{"compound": "the gas-phase dissociation TiF4(py)⁻ (in loosely held pieces) → TiF4⁻ + pyridine", "system": "py: pyridine", "method": "ωB97M-V//ωB97X-D3(BJ)", "remark": "not checked against measurements", "dissociation energy at 0 K [eV]": 0.40}
{"compound": "gas-phase dissociative ionization e⁻ + SnCl(NMe2) → Sn(NMe2)⁺ + Cl + 2 e⁻", "method": "PBE0-D3(BJ)//ωB97X-D3(BJ)", "remark": "not checked against measurements", "thermochemical threshold energy at 0 K [eV]": 10.46}
{"compound": "Al_Hf + V_O complex at the (100)-plane 180° domain wall in Pca2₁ orthorhombic Hf0.5Zr0.5O2", "system": "tetragonal mode reversed, polar layers unshifted, cations ordered in alternating (001) planes, net defect charge +1, positions (0, 0, 0) and (-0.25, -0.25, 0.25) in the non-polar parent unit cell, O site with CN = 3, 51 Å² of wall per defect pair", "method": "r2SCAN+rVV10", "shortest bond of Al (at its best place at the wall) [Å]": 1.86, "Bader charge of Al (at its best place at the wall) [e]": 2.59, "shortest bond of Al (in its preferred domain) [Å]": 1.83, "Bader charge of Al (in its preferred domain) [e]": 2.58}
{"compound": "fluorinated α-phase Al2O3(0001) with 15.3 F per square nanometre", "system": "reaction Al* + F* + C2H6(g) → Al(C2H5)* + HF(g) at a top Al atom (originally bonded to 3 O and 3 F), A = 1.37 nm² per surface cell", "method": "ωB97M-V//r2SCAN+rVV10", "remark": "not checked against measurements", "reaction energy of the ligand's uptake [eV]": 3.15}
{"compound": "the gas-phase dissociative ionization e⁻ + SnF2(OH)2 → SnF(OH)2 + F⁺ + 2 e⁻", "method": "ωB97M-V//ωB97X-D3(BJ)", "remark": "not checked against measurements", "thermochemical threshold energy at 0 K [eV]": 22.13}
{"compound": "a free-standing (100) film of 6 cation layers cut from polar orthorhombic (Pca21) Hf0.5Zr0.5O2", "system": "polar axis c, Hf and Zr in alternate planes, 1×2 cell, bare", "method": "r2SCAN+rVV10", "remark": "not checked against measurements; the k-mesh can miss a band edge", "electron affinity (from the bulk band edge, polarization's positive face) [eV]": 3.30, "electron affinity (from the bulk band edge, polarization's negative face) [eV]": 3.50}
{"compound": "NiSi(111) slab with one Nb atom substituted at the Si site 4.9 Å below its Ni/Si-terminated surface", "system": "indexed with b < a < c", "method": "BEEF-vdW on rescaled rev-vdW-DF2 geometries", "remark": "the same calculation in rev-vdW-DF2 missed its lab check on pure metals", "substitution energy (Nb taken from solid Nb, Si returned to solid Si) [eV]": 1.51}
{"compound": "pristine Ru(0001)", "system": "O atom (bonded to C and Si, and to Ru of the surface; one of 3 alike) of intact adsorbed Si(OEt)4, adsorption density 0.99 nm⁻²", "method": "r2SCAN on r2SCAN+rVV10 geometries", "Bader charge of O (ground state) [e]": -1.38, "range of the initial-state O 1s shifts over the like atoms (highest less lowest) [eV]": 0.08}
{"compound": "HCOO adsorbed on CO-precovered Rh(111) with 9.9 CO per nm²", "system": "lateral cell area: 1.01 nm²", "method": "rev-vdW-DF2", "shortest bond from adsorbate O to surface Rh [Å]": 2.08, "longest O-C bond length within the adsorbate [Å]": 1.27, "C-H bond length within the adsorbate [Å]": 1.10}
{"compound": "gaseous AsH2Et", "system": "name: ethylarsine", "method": "binary-encounter-Bethe (BEB) theory on Hartree-Fock orbitals with an ωB97M-V threshold", "remark": "not checked against measurements", "total electron-impact ionization cross section at 10 eV [Å²]": 0.132, "total electron-impact ionization cross section at 12 eV [Å²]": 0.572, "total electron-impact ionization cross section at 15 eV [Å²]": 1.76, "total electron-impact ionization cross section at 20 eV [Å²]": 4.19, "total electron-impact ionization cross section at 30 eV [Å²]": 7.51, "total electron-impact ionization cross section at 50 eV [Å²]": 9.95}
{"compound": "dimerized Si(100)-(2×1) slab with one Si–OH and one Si–H bond per dimer (all Si–OH on the same side of the row)", "system": "band of the bend of SiH bonded to three Si (2 modes per cell) at the reacting site after the step O-H* + HfCl4 → O-HfCl3* + HCl, A_cell = 1.2 nm²", "method": "rev-vdW-DF2", "remark": "the product may have lower forms", "harmonic wavenumber (intensity-weighted mean) [cm-1]": 587}
{"compound": "thermally activated (plasma-free) ALD of WSi2 on tetragonal WSi2(112) with Si termination, half-cycles in the order W(CO)6, SiH2I2", "system": "doses: 10 Pa for 2 s then 100 Pa for 10 s, with 5 s purges", "method": "a mean-field microkinetic model on r2SCAN+rVV10//rev-vdW-DF2 (worse than guessing on published processes)", "remark": "this model missed its lab check; growth from the precursor alone may be false; the model has no sink for the precursor's carbon, so any that stays limits growth; saturation is unsure, as dense layers rebuild the surface; no growth of WSi2, with solid SiC favoured; that may be false, as this functional puts deposition too far uphill", "net Si growth per cycle (200 °C) [atoms/nm²]": 0.00, "net W growth per cycle (200 °C) [atoms/nm²]": 0.00}
{"compound": "D022 TaPd3", "space_group": "I4/mmm", "method": "r2SCAN", "remark": "not checked against measurements", "electron-phonon coupling constant λ": 0.182, "transport electron-phonon coupling constant λ_tr (along a)": 0.187, "transport electron-phonon coupling constant λ_tr (along c)": 0.183, "logarithmic average phonon energy ω_log [meV]": 15.3}
{"compound": "electron-attachment-induced cleavage of vapor-phase AuCl(N2) into neutral Au(N2) and the atomic chlorine anion", "method": "B2GP-PLYP-D3(BJ)//ωB97X-D3(BJ)", "remark": "not checked against measurements; a ligand is only loosely held, with no true bond", "thermochemical threshold energy at 0 K [eV]": 0.57}
{"compound": "zinc at the coincidence interface of copper (111) with silicon-terminated 3C-SiC(111)", "system": "areal solute density 1/0.72 nm⁻², commensurate 13:9 surface cells, θ = 13.9°, ε(SiC) = -1.4%, -1.4%", "method": "r2SCAN", "remark": "not checked against measurements; an idealized interface, with no sites tried inside the SiC", "segregation energy from a substitutional site in bulk Cu (negative if bound) (most stable site) [eV]": 0.00}
{"compound": "solid Cu(C4H2Cl6N3)2 (C4H2Cl6N3 has SMILES N=C(N=C([NH-])C(Cl)(Cl)Cl)C(Cl)(Cl)Cl)", "system": "molecular crystal, space group P-1, 1 formula unit per primitive cell", "method": "rev-vdW-DF2", "remark": "this method missed its lab check on differences between like compounds; this functional's sublimation energies depend on the pseudopotentials", "static sublimation energy (no vibrations) [kJ/mol]": 175.6, "sublimation enthalpy at 298 K [kJ/mol]": 171.3, "energy to separate the crystal into unrelaxed molecules [kJ/mol]": 185.6, "energy change of a free molecule on relaxing from its shape in the crystal [kJ/mol]": -10.0}